Calculated properties

Gd11Pd4Zn9 (Cmmm); PBE+U; magnetic moment: 3.4 μ_B/atom
MnFePtCo5 (Pmmm), [010] axis strained uniaxially by -2%; DFT (PBE); magnetic moment: 1.8 μ_B/atom
cubic perovskite CaCoO3, P = 12 GPa; revPBE; magnetic moment: 0.5 μ_B/atom
SrV6O16 (Amm2); DFT (r2SCAN); magnetic moment: 0.0 μ_B/atom
BiVBr6, sheet, +2% uniaxial strain along a shortest lattice vector; DFT (PBE); magnetic moment: 0.2 μ_B/atom
FeCl2, two-dimensional structure; HSEsol; magnetic moment: 1.3 μ_B/atom
Heusler MnRh2Sn (Fm-3m); rSCAN; magnetic moment: 1.3 μ_B/atom [lab value: saturation moment per atom = 0.775 μB (L21, spontaneous magnetisation at 4.2 or 5 K)]
Cu2PtV2O7 (Imma); DFT (r2SCAN); magnetic moment: 0.0 μ_B/atom